r2SCAN molecular dynamics predicts that one impact of a neutral 25 eV Cl atom on bromine-terminated silicon (100) in the 2×1 reconstruction (one Br at each end of every dimer) (normal incidence, aimed 0.1 Å from the highest Si atom, on a line passing 0.77 Å from an Br 2.1 Å above the top and 0.10 Å from an Si at the top, slab at 0 K, at the moment of greatest force on the projectile) (remark: one trajectory, not a mean) has an instantaneous force on the projectile of 56.0 eV/Å, a projectile distance to the closest bromine atom of 1.50 Å, a height of the topmost host atom minus that of the projectile of -3.20 Å and a kinetic energy carried by the projectile of 8.28 eV. r2SCAN molecular dynamics gives one impact of a neutral 5 eV Cl atom on WS2 in the monolayer limit (incident along the normal, aimed at a point 0.1 Å from the highest W atom, on a line that passes 1.77 Å from S at the top and 1.80 Å from S at the top, slab at 0 K, at the moment of the greatest force on the projectile) (remark: one trajectory, not a mean) an instantaneous force on the projectile of 8.3 eV/Å, a projectile distance to the closest sulfur atom of 2.15 Å, a height of the topmost host atom minus that of the projectile of -1.25 Å and a kinetic energy carried by the projectile of 1.02 eV. r2SCAN molecular dynamics gives one impact of a neutral 25 eV F atom on MoS2 in the monolayer limit (incident along the normal, aimed at a point 0.1 Å from the highest Mo atom, on a line that passes 1.77 Å from S at the top and 1.80 Å from S at the top, slab at 0 K, at the moment of the greatest force on the projectile) (remark: one trajectory, not a mean) an instantaneous force on the projectile of 65.8 eV/Å, a projectile distance to the closest molybdenum atom of 1.29 Å, a height of the topmost host atom minus that of the projectile of 0.32 Å and a kinetic energy carried by the projectile of 1.25 eV. r2SCAN molecular dynamics gives one impact of a neutral 50 eV Ar atom on bare TiN(100) (incident at 75° from the normal, on a line that passes 1.24 Å from N at the top and 1.97 Å from Ti 0.2 Å below the top, slab at 0 K, at the moment of the greatest force on the projectile) (remark: one trajectory, not a mean) an instantaneous force on the projectile of 11.8 eV/Å, a projectile distance to the closest nitrogen atom of 1.91 Å, a height of the topmost host atom minus that of the projectile of -1.75 Å and a kinetic energy carried by the projectile of 43.80 eV. r2SCAN molecular dynamics gives one impact of a neutral 25 eV Ar atom on chlorine-terminated germanium (100) in the 2×1 reconstruction (one Cl at each end of every dimer) (normal incidence, aimed 0.1 Å from the highest Ge atom, on a line passing 0.70 Å from an Cl 2.0 Å above the top and 0.10 Å from an Ge at the top, slab at 0 K, at the moment of greatest force on the projectile) (remark: one trajectory, not a mean) an instantaneous force on the projectile of 29.4 eV/Å, a projectile distance to the closest chlorine atom of 1.66 Å, a height of the topmost host atom minus that of the projectile of -3.22 Å and a kinetic energy carried by the projectile of 8.60 eV. r2SCAN molecular dynamics predicts that one impact of a neutral 25 eV Ar atom on hydroxylated m-HfO2 (-111) bearing 2.3 on-top and 2.3 bridge-bonded OH/nm², after replacement of OH by Cl at 4.6/nm² (normal incidence, impact parameter 0.71 Å to Cl (1.5 Å above the top) and 0.86 Å to Hf (0.8 Å below the top), slab at 0 K, at the instant of peak force on the projectile) (remark: one trajectory, not a mean) has an instantaneous force on the projectile of 27.0 eV/Å, a projectile distance to the closest chlorine atom of 1.71 Å, a height of the topmost host atom minus that of the projectile of -2.74 Å and a kinetic energy carried by the projectile of 10.71 eV. r2SCAN molecular dynamics gives one impact of a neutral 25 eV Ne atom on (2×1)-reconstructed Si0.5Ge0.5(100) surface with every dimer atom capped by a single Cl (normal incidence, aimed 0.1 Å from the highest Si atom, on a line passing 0.64 Å from an Cl 1.9 Å above the top and 0.10 Å from an Si at the top, slab at 0 K, at the moment of greatest force on the projectile) (remark: one trajectory, not a mean) an instantaneous force on the projectile of 38.4 eV/Å, a projectile distance to the closest chlorine atom of 1.37 Å, a height of the topmost host atom minus that of the projectile of -2.90 Å and a kinetic energy carried by the projectile of 7.41 eV. r2SCAN molecular dynamics gives one impact of a neutral 50 eV Ar atom on clean Cu(111) (at normal incidence, lateral offsets 1.39 Å and 1.43 Å from two Cu atoms at the top, surface at 0 K, at F_max on the projectile) (remark: one trajectory, not a mean) an instantaneous force on the projectile of 48.8 eV/Å, a projectile distance to the closest copper atom of 1.45 Å, a height of the topmost host atom minus that of the projectile of 0.82 Å and a kinetic energy carried by the projectile of 1.74 eV. r2SCAN molecular dynamics predicts that one impact of a neutral 15 eV Ar atom on bare GaN(10-10) (incident along the normal, on a line that passes 1.79 Å from N at the top and 1.80 Å from Ga 0.3 Å below the top, slab at 0 K, at the moment of the greatest force on the projectile) (remark: one trajectory, not a mean) has an instantaneous force on the projectile of 16.4 eV/Å, a projectile distance to the closest gallium atom of 1.88 Å, a height of the topmost host atom minus that of the projectile of -0.41 Å and a kinetic energy carried by the projectile of 3.21 eV. r2SCAN molecular dynamics predicts that one impact of a neutral 5 eV F atom on unsupported ML h-BN (incident along the normal, on a line that passes 0.71 Å from B at the top and 0.73 Å from N at the top, slab at 0 K, at the moment of the greatest force on the projectile) (remark: one trajectory, not a mean) has an instantaneous force on the projectile of 16.9 eV/Å, a projectile distance to the closest boron atom of 1.23 Å, a height of the topmost host atom minus that of the projectile of -1.13 Å and a kinetic energy carried by the projectile of 0.70 eV.